Compound, Space group, System, Theory, Result
tiemannite (HgSe), -, +1.5% shear strain between [001] and [110], mBEEF, energy relative to the unstrained cell 0.478 meV/atom; shear stress 0.356 GPa
orthorhombic SnGe2Si2, "Imm2, #44", +4.5% uniaxial strain along [100], PET-OMat-S (machine-learned potential), "energy relative to the unstrained cell 14.44 meV/atom; uniaxial stress, positive in tension 4.094 GPa"
monoclinic MnAu8Cu2, "C2/m, #12", "+1.5% biaxial strain in the (100) plane, other dimensions held", PET-OMat-S (machine-learned potential), "energy relative to the unstrained cell 6.115 meV/atom; mean in-plane stress, positive in tension 3.780 GPa"
orthorhombic In3AlP2Sb2, "Amm2, #38", -1% uniaxial strain along [100], DFT (r2SCAN), "energy relative to the unstrained cell 0.762 meV/atom; uniaxial stress, positive in tension -0.841 GPa"